Calculated properties

wet-etch step in which aqueous F⁻ with NH4⁺ cleaves the Si-Si bond of SiH(SiH3)(OH)-SiH3 (cluster model of Si), 3 further explicit waters, etchant at 1 mol/L, its parts already together, associative path by LC-ωPBE-D3(BJ)/SMD//B3LYP-D4 (remark: this method missed its lab check) -> effective activation Gibbs energy at 25 °C (maximum rise above the lowest preceding minimum, reactants included) 78.5 kJ/mol, lg(k/s⁻¹) per bond from Eyring theory at 25 °C and c(preassociated etchant) = 1 mol/L -1.0
Si-O bond breaking by H2O in the water-solvated Si(OSiH3)F2-OSiH3 cluster model of SiO2, 6 further explicit waters, in pure water, associative path by r2SCAN-D4/SMD//B3LYP-D4 (remark: this method missed its lab check) -> effective activation Gibbs energy at 25 °C (maximum rise above the lowest preceding minimum, reactants included) 39.1 kJ/mol, decadic logarithm of the Eyring–Polanyi rate per bond in s⁻¹ at 25 °C in neat water 5.9
HO2⁻ cleavage of the Si–N bond in Si(NHSiH3)3–NH2 (Si3N4 cluster model) in aqueous solution, without O–O bond scission, 3 further explicit waters, etchant at 1 mol/L, associative path by LC-ωPBE-D3(BJ)/SMD//B3LYP-D4 (remark: this method missed its lab check; ωB97M-V's Si-N barriers are far below those from measured etch rates) -> effective activation Gibbs energy at 25 °C (maximum rise above the lowest preceding minimum, reactants included) 44.6 kJ/mol, common logarithm of the transition-state theory (TST) rate per bond per second in 1 molar etchant at 25 °C 5.0
Ti-O bond breaking by H2O in the water-solvated TiF3-OTi(OH)3 cluster model of TiO2, 3 further explicit waters, in pure water, hydrolysis by LC-ωPBE-D3(BJ)/SMD//B3LYP-D4 (remark: this method missed its lab check; the metal has fewer neighbors than in many solids, so may react far more easily than its film; the metal may hold too few waters; ωB97M-V's barriers on metals are below measured ones; forms with a further bridge, which can be much lower, were left out) -> effective activation Gibbs energy at 25 °C (maximum rise above the lowest preceding minimum, reactants included) 47.4 kJ/mol, decadic logarithm of the Eyring–Polanyi rate per bond in s⁻¹ at 25 °C in neat water 4.5
reaction of HBr with Zn(OH)(H2O)2–SeH (model compound for ZnSe) that cleaves the Zn–Se linkage in aqueous solution, 3 further explicit waters, etchant at 1 mol/L, its parts already together, a path on which the metal first binds the new group by PBE0-D3(BJ)/SMD//B3LYP-D4 (remark: this method missed its lab check; the metal has fewer neighbors than in many solids, so may react far more easily than its film; the metal may hold too few waters; ωB97M-V's barriers on metals are below measured ones) -> effective activation Gibbs energy at 25 °C (maximum rise above the lowest preceding minimum, reactants included) 60.6 kJ/mol, lg(k/s⁻¹) per bond from Eyring theory at 25 °C and c(preassociated etchant) = 1 mol/L 2.2
the aqueous cleavage of the Ga-N bond of Ga(NH2)2(NH3)-NHGa(NH2)2(NH3) (a cluster model of GaN) by HF2⁻, 3 further explicit waters, etchant at 1 mol/L, a path on which the metal first binds the new group by ωB97M-V/SMD//B3LYP-D4 (remark: this method missed its lab check; the metal has fewer neighbors than in many solids, so may react far more easily than its film; the metal may hold too few waters; ωB97M-V's barriers on metals are below measured ones; forms with a further bridge, which can be much lower, were left out) -> effective activation Gibbs energy at 25 °C (maximum rise above the lowest preceding minimum, reactants included) 52.5 kJ/mol, common logarithm of the transition-state theory (TST) rate per bond per second in 1 molar etchant at 25 °C 3.6
attack by H2O2, with retention of its O–O bond, that ruptures the Si–O bond of a SiF3-OSiH3 cluster representing SiO2 in aqueous medium, 3 further explicit waters, etchant at 1 mol/L, an alternative to the lowest path found, associative path by r2SCAN-D4/SMD//B3LYP-D4 (remark: this method missed its lab check) -> effective activation Gibbs energy at 25 °C (maximum rise above the lowest preceding minimum, reactants included) 52.4 kJ/mol
oxidation of SiH2(OH)-SiH3 (a cluster analogue of silicon) at its Si-Si linkage by H2O2 plus HCl in aqueous media, 3 further explicit waters, etchant at 1 mol/L, its parts already together, multistep oxidation by LC-ωPBE-D3(BJ)/SMD//B3LYP-D4 (remark: this method missed its lab check) -> effective activation Gibbs energy at 25 °C (maximum rise above the lowest preceding minimum, reactants included) 112.5 kJ/mol, lg(k/s⁻¹) per bond from Eyring theory at 25 °C and c(preassociated etchant) = 1 mol/L -6.9
breaking of the Ge–O bond of cluster Ge(GeH3)3–OGeH3 (model of the native oxide on germanium) by HF2⁻ ions in water, 3 further explicit waters, etchant at 1 mol/L, associative path by ωB97M-V/SMD//B3LYP-D4 (remark: this method missed its lab check) -> effective activation Gibbs energy at 25 °C (maximum rise above the lowest preceding minimum, reactants included) 57.0 kJ/mol, common logarithm of the transition-state theory (TST) rate per bond per second in 1 molar etchant at 25 °C 2.8, Eyring log(k_2/M⁻¹ s⁻¹) per bond at 25 °C and infinite dilution 2.8
Ge-Se bond breaking by H2O in the water-solvated GeH2(OH)-SeGeH3 cluster model of GeSe, 3 further explicit waters, in pure water, direct path with no adduct by LC-ωPBE-D3(BJ)/SMD//B3LYP-D4 (remark: this method missed its lab check) -> effective activation Gibbs energy at 25 °C (maximum rise above the lowest preceding minimum, reactants included) 74.2 kJ/mol, decadic logarithm of the Eyring–Polanyi rate per bond in s⁻¹ at 25 °C in neat water -0.2
the aqueous cleavage of the Ge-O bond of Ge(OGeH3)2(OH)-OGeH3 (a cluster model of GeO2) by OH⁻, 3 further explicit waters, etchant at 1 mol/L, associative path by r2SCAN-D4/SMD//B3LYP-D4 (remark: this method missed its lab check) -> effective activation Gibbs energy at 25 °C (maximum rise above the lowest preceding minimum, reactants included) 35.9 kJ/mol, common logarithm of the transition-state theory (TST) rate per bond per second in 1 molar etchant at 25 °C 6.5
reaction of HF with Al(OH)2(H2O)–AsH2 (model compound for AlAs) that cleaves the Al–As linkage in aqueous solution, 3 further explicit waters, etchant at 1 mol/L, a path on which the metal first binds the new group by ωB97M-V/SMD//B3LYP-D4 (remark: this method missed its lab check; the metal has fewer neighbors than in many solids, so may react far more easily than its film; the metal may hold too few waters; ωB97M-V's barriers on metals are below measured ones) -> effective activation Gibbs energy at 25 °C (maximum rise above the lowest preceding minimum, reactants included) 52.7 kJ/mol, common logarithm of the transition-state theory (TST) rate per bond per second in 1 molar etchant at 25 °C 3.6
the aqueous cleavage of the Si-O bond of SiF3-OAl(OH)3⁻ (a cluster model of a silicate of Al) by HF2⁻, 3 further explicit waters, etchant at 1 mol/L, an alternative to the lowest path found, associative path by ωB97M-V/C-PCM//B3LYP-D4 (remark: this method missed its lab check; continuum solvation is poor at so high a charge; the metal has fewer neighbors than in many solids, so may react far more easily than its film; the metal may hold too few waters; forms with a further bridge, which can be much lower, were left out) -> effective activation Gibbs energy at 25 °C (maximum rise above the lowest preceding minimum, reactants included) 49.4 kJ/mol
oxidation of SiF3-H at its Si-H bond by H2O2 with F⁻ ions in aqueous solution, 3 further explicit waters, etchant at 1 mol/L, its parts already together, multistep oxidation by PBE0-D3(BJ)/SMD//B3LYP-D4 (remark: this method missed its lab check) -> ΔG‡ at 25 °C (maximum rise in G from the reactants or any prior on- or off-path minimum) 66.2 kJ/mol, lg(k/s⁻¹) per bond from Eyring theory at 25 °C and c(preassociated etchant) = 1 mol/L 1.2
aqueous-phase silicon–nitrogen bond hydrolysis assisted by NH3 in silicon nitride modeled as the SiH(OH)2-NHSiH3 cluster, 3 further explicit waters, etchant at 1 mol/L, associative path by LC-ωPBE-D3(BJ)/SMD//B3LYP-D4 (remark: this method missed its lab check; ωB97M-V's Si-N barriers are far below those from measured etch rates) -> effective activation Gibbs energy at 25 °C (maximum rise above the lowest preceding minimum, reactants included) 53.7 kJ/mol, common logarithm of the transition-state theory (TST) rate per bond per second in 1 molar etchant at 25 °C 3.4
Ga–O scission reaction between HF and a water-solvated gallium silicate cluster (Ga(OH)2(H2O)-OSi(OH)3), 3 further explicit waters, etchant at 1 mol/L, a path on which the metal first binds the new group by ωB97M-V/C-PCM//B3LYP-D4 (remark: this method missed its lab check; the metal has fewer neighbors than in many solids, so may react far more easily than its film; the metal may hold too few waters; ωB97M-V's barriers on metals are below measured ones; forms with a further bridge, which can be much lower, were left out) -> effective activation Gibbs energy at 25 °C (maximum rise above the lowest preceding minimum, reactants included) 38.1 kJ/mol, common logarithm of the transition-state theory (TST) rate per bond per second in 1 molar etchant at 25 °C 6.1
wet-etch cleavage of the Si–O linkage of the Si cluster SiH2(SiH3)–OH by water in aqueous medium, 3 further explicit waters, in pure water, associative path by PBE0-D3(BJ)/SMD//B3LYP-D4 (remark: this method missed its lab check) -> effective activation Gibbs energy at 25 °C (maximum rise above the lowest preceding minimum, reactants included) 88.3 kJ/mol, decadic logarithm of the Eyring–Polanyi rate per bond in s⁻¹ at 25 °C in neat water -2.7
the aqueous cleavage of the Si-Si bond of SiH2(SiH3)-SiH3 (a cluster model of silicon) by HF2⁻, no further explicit waters, etchant at 1 mol/L, associative path by DLPNO-CCSD(T)/CBS//B3LYP-D4 plus ωB97M-V/SMD solvation (remark: this method missed its lab check; with so few waters the barrier may be far off) -> effective activation Gibbs energy at 25 °C (maximum rise above the lowest preceding minimum, reactants included) 82.7 kJ/mol, common logarithm of the transition-state theory (TST) rate per bond per second in 1 molar etchant at 25 °C -1.7
aqueous cleavage of the Si-Si bond of SiF2-Si on an edge of a ten-atom cage cut from silicon and capped with H, as on a (100) face (a cluster model of silicon) by acid hydrolysis with H3O⁺, 3 further explicit waters, etchant at 1 mol/L, a second alternative to the lowest path found, direct path with no adduct by r2SCAN-D4/SMD//B3LYP-D4 (remark: this method missed its lab check; probably too high, as the hydronium must stay beside the bond) -> effective activation Gibbs energy at 25 °C (maximum rise above the lowest preceding minimum, reactants included) 135.5 kJ/mol
aqueous-phase Ge–Ge cleavage reaction of Ge(OH)2F-GeH3 (a cluster model for Ge) with HF, 3 further explicit waters, etchant at 1 mol/L, associative path by PBE0-D3(BJ)/SMD//B3LYP-D4 (remark: this method missed its lab check; ωB97M-V's barriers for Ge and SiGe are far above those from measured etch rates) -> effective activation Gibbs energy at 25 °C (maximum rise above the lowest preceding minimum, reactants included) 170.7 kJ/mol, common logarithm of the transition-state theory (TST) rate per bond per second in 1 molar etchant at 25 °C -17.1
the aqueous cleavage of the Ge-Ge bond of GeH(GeH3)2-GeH3 (a cluster model of germanium) by water (helped by H3PO4), 3 further explicit waters, etchant at 1 mol/L, an alternative to the lowest path found, dissociative path by ωB97M-V/SMD//B3LYP-D4 (remark: this method missed its lab check; rough, as a constrained structure stands in for a saddle; ωB97M-V's barriers for Ge and SiGe are far above those from measured etch rates) -> effective activation Gibbs energy at 25 °C (maximum rise above the lowest preceding minimum, reactants included) 187.2 kJ/mol
H3O⁺-assisted cleavage of the Si–N bond of Si(NHSiH3)2F-NHSiH3 (a Si3N4 model cluster) by H3PO4 in water, 3 further explicit waters, etchant at 1 mol/L, its parts already together, an alternative to the lowest path found, associative path by ωB97M-V/SMD//B3LYP-D4 (remark: this method missed its lab check; ωB97M-V's Si-N barriers are far below those from measured etch rates) -> effective activation Gibbs energy at 25 °C (maximum rise above the lowest preceding minimum, reactants included) 47.7 kJ/mol
breaking of the Si-O bond in a cluster model of SiO2, Si(OH)2F-OSi(OH)3, on reaction with HF2⁻ in the aqueous phase, 1 further explicit water, etchant at 1 mol/L, associative path by PBE0-D3(BJ)/SMD//B3LYP-D4 (remark: this method missed its lab check; with so few waters the barrier may be far off) -> effective activation Gibbs energy at 25 °C (maximum rise above the lowest preceding minimum, reactants included) 45.8 kJ/mol, common logarithm of the transition-state theory (TST) rate per bond per second in 1 molar etchant at 25 °C 4.8
aqueous cleavage of the Si-O bond of Si-OH at a corner of the cage Si4O6, whose other corners bear H (a cluster model of SiO2) by water, 3 further explicit waters, in pure water, associative path by r2SCAN-D4/SMD//B3LYP-D4 (remark: this method missed its lab check) -> effective activation Gibbs energy at 25 °C (maximum rise above the lowest preceding minimum, reactants included) 36.3 kJ/mol, decadic logarithm of the Eyring–Polanyi rate per bond in s⁻¹ at 25 °C in neat water 6.4
the aqueous cleavage of the Ge-F bond of Ge(OH)3-F by HF with H3O⁺, 3 further explicit waters, etchant at 1 mol/L, its parts already together, an alternative to the lowest path found, associative path by PBE0-D3(BJ)/SMD//B3LYP-D4 (remark: this method missed its lab check) -> effective activation Gibbs energy at 25 °C (maximum rise above the lowest preceding minimum, reactants included) 43.4 kJ/mol
the aqueous oxidation of the Si-H bond of SiH(SiH3)F-H (a cluster model of silicon) by HO2⁻, 3 further explicit waters, etchant at 1 mol/L, multistep oxidation by LC-ωPBE-D3(BJ)/SMD//B3LYP-D4 (remark: this method missed its lab check) -> effective activation Gibbs energy at 25 °C (maximum rise above the lowest preceding minimum, reactants included) 90.4 kJ/mol, common logarithm of the transition-state theory (TST) rate per bond per second in 1 molar etchant at 25 °C -3.0
the aqueous cleavage of the Si-C bond of SiF3-CH2Si(OH)3 (a cluster model of SiC or SiCO) by HF, 3 further explicit waters, etchant at 1 mol/L, associative path by r2SCAN-D4/SMD//B3LYP-D4 (remark: this method missed its lab check) -> effective activation Gibbs energy at 25 °C (maximum rise above the lowest preceding minimum, reactants included) 118.0 kJ/mol, common logarithm of the transition-state theory (TST) rate per bond per second in 1 molar etchant at 25 °C -7.9
reaction of HBr with GeH2(OH)–SeGeH3 (model compound for GeSe) that cleaves the Ge–Se linkage in aqueous solution, 3 further explicit waters, etchant at 1 mol/L, its parts already together, direct path with no adduct by PBE0-D3(BJ)/SMD//B3LYP-D4 (remark: this method missed its lab check; the vibrations don't confirm a saddle) -> effective activation Gibbs energy at 25 °C (maximum rise above the lowest preceding minimum, reactants included) 63.8 kJ/mol, lg(k/s⁻¹) per bond from Eyring theory at 25 °C and c(preassociated etchant) = 1 mol/L 1.6
cleavage of the Si–C bond of Si(OH)F2–CH3, a molecular model of a low-κ organosilicate dielectric, by a pair of HF molecules in water, 3 further explicit waters, etchant at 1 mol/L, its parts already together, a second alternative to the lowest path found, associative path by ωB97M-V/C-PCM//B3LYP-D4 (remark: this method missed its lab check) -> effective activation Gibbs energy at 25 °C (maximum rise above the lowest preceding minimum, reactants included) 159.6 kJ/mol
the aqueous oxidation of the In-P bond of In(OH)2(H2O)-PH2 (a cluster model of InP) by H2O2, 1 further explicit water, etchant at 1 mol/L, an alternative to the lowest path found, multistep oxidation by ωB97M-V/SMD//B3LYP-D4 (remark: this method missed its lab check; probably too high, as this functional overestimates saddles with a long O-O bond; the metal has fewer neighbors than in many solids, so may react far more easily than its film; the metal may hold too few waters; ωB97M-V's barriers on metals are below measured ones) -> effective activation Gibbs energy at 25 °C (maximum rise above the lowest preceding minimum, reactants included) 134.5 kJ/mol
the aqueous cleavage of the Sc-N bond of ScCl2(H2O)-NHSc(OH)2(H2O) (a cluster model of ScN) by F⁻, 3 further explicit waters, etchant at 1 mol/L, a path on which the metal first binds the new group by ωB97M-V/C-PCM//B3LYP-D4 (remark: this method missed its lab check; the metal has fewer neighbors than in many solids, so may react far more easily than its film; the metal may hold too few waters; ωB97M-V's barriers on metals are below measured ones; forms with a further bridge, which can be much lower, were left out) -> effective activation Gibbs energy at 25 °C (maximum rise above the lowest preceding minimum, reactants included) 75.5 kJ/mol, common logarithm of the transition-state theory (TST) rate per bond per second in 1 molar etchant at 25 °C -0.4
aqueous-phase reaction of OH⁻/N(CH3)4⁺ with the low-k OSG model cluster Si(OSiH3)(CH3)2–OSiH3 that breaks the Si–O bond, 3 further explicit waters, etchant at 1 mol/L, its parts already together, associative path by LC-ωPBE-D3(BJ)/SMD//B3LYP-D4 (remark: this method missed its lab check) -> effective activation Gibbs energy at 25 °C (maximum rise above the lowest preceding minimum, reactants included) 63.6 kJ/mol, lg(k/s⁻¹) per bond from Eyring theory at 25 °C and c(preassociated etchant) = 1 mol/L 1.6